First-principles data

DFT-HSE06 gives LaLuO$_{2}$Te (I4mm) a lattice constant a of 3.981 Å, a lattice constant c of 12.76 Å, a density of 7.774 g/cm³, a mean distance to the nearest neighbour of 2.500 Å and a mean distance from Lu to its 4 nearest neighbours of 2.219 Å. DFT-PBEsol predicts that Pb$_{6}$SSe$_{4}$Te (P1) has a lattice constant a of 4.333 Å, a lattice constant b of 8.673 Å and a lattice constant c of 9.686 Å. DFT-r2SCAN predicts that C$_{2}$Ge$_{3}$Si (P1) has a lattice constant a of 3.439 Å, a lattice constant b of 4.986 Å, a lattice constant c of 5.965 Å, a density of 5.063 g/cm³, a mean distance to the nearest neighbour of 1.864 Å and a mean distance from Ge to its nearest neighbour of 2.064 Å. DFT-HSE06 predicts that CdPb$_{4}$Te$_{5}$ (C2/m) has a lattice constant a of 7.878 Å, a lattice constant b of 4.548 Å, a lattice constant c of 18.71 Å, a density of 7.901 g/cm³, a mean distance to the nearest neighbour of 3.195 Å and a β of the conventional cell of 98.07 °.